DFT results

formula  space group  method  result  measured
MnCoGa2 intermetallic  P4/mmm  PBEsol  ρa(300 K) 10 μΩ cm; c-axis resistivity at room temperature 7.7 μΩ cm  -
SrZnSn intermetallic  P6_3/mmc  PBEsol with spin–orbit coupling  ρa(300 K) 54 μΩ cm; c-axis resistivity at room temperature 250 μΩ cm  -
YRhSi (yttrium rhodium silicide)  Pnma  r²SCAN  ρa(300 K) 78 μΩ cm; resistivity ρb at room temperature 36 μΩ cm; c-axis resistivity at room temperature 57 μΩ cm  -
Ti4MoIr3 intermetallic  I4/mmm  PBEsol with spin–orbit coupling  ρa(300 K) 33 μΩ cm; c-axis resistivity at room temperature 66 μΩ cm  -
LaIn2Ge (lanthanum indium germanide)  P4mm  r²SCAN  ρa(300 K) 23 μΩ cm; c-axis resistivity at room temperature 78 μΩ cm  -
AsBi2Te  R-3m  PBEsol with spin–orbit coupling  ρa(300 K) 25 μΩ cm; c-axis resistivity at room temperature 38 μΩ cm  -
LaPtSn  P-62m  PBEsol with spin–orbit coupling  ρa(300 K) 77 μΩ cm; c-axis resistivity at room temperature 33 μΩ cm  -
TiGe  Pnma  r²SCAN  ρa(300 K) 32 μΩ cm; resistivity ρb at room temperature 30 μΩ cm; c-axis resistivity at room temperature 29 μΩ cm  resistivity 152.2 μΩ cm (298 K)